First-principles data

formula & system & functional & remark & result \\
\hline
bare β-Si$_{3}$N$_{4}$ (0001) surface & surface N atom (bonded to 2 Si, and to Al of the adsorbate; 0.2 Å below the adsorbate-free surface's top heavy atom) beside intact adsorbed AlEt3, adsorbate coverage of 0.67 per nm² & r2SCAN on r2SCAN+rVV10 geometries & the surface is metastable, as it has a lower form; at best metastable, as a reacted form is lower & Bader charge on N in the ground state -2.28 e; Bader charge of N with the core hole (hole charge included) -1.71 e \\
RuHF₄···GeH₃F product complex formed by gas-phase ligand exchange between RuF₅ and GeH₄ & total spin 3/2 & r2SCAN-D4//ωB97X-D3(BJ) & not checked against measurements & relative enthalpy at 298 K (vs. separated reactants) -180.4 kJ/mol \\